Cl6KLuRb2 in #225 was studied in r²SCAN+rVV10, where its CBM effective mass equals 0.46 m0. Li2HgInF8 in I-4m2 was studied in DFT (r2SCAN), where its CBM effective mass equals 7.80 m0. Within DFT (r2SCAN), Na6P4Pb3S16 in #160 is found to have a CBM effective mass of 1.70 m0. Al5Sb3Se3 in #25 was studied in r²SCAN+rVV10, where its CBM effective mass equals 0.29 m0. Within DFT (r2SCAN), SrAg(HF2)F4 in P-1 is found to have a CBM effective mass of 7.00 m0. Within HSE06 + SOC, As2Se3 in C2/m is found to have a CBM effective mass of 0.18 m0. As measured, As2Se3 (phase not stated) has an electron mass of 0.36 m_e. Sr2EuPaO6 in C2/m was studied in DFT (r2SCAN), where its CBM effective mass equals 12.00 m0. strontium hexafluorozirconate in #225 was studied in DFT (r2SCAN), where its CBM effective mass equals 5.10 m0.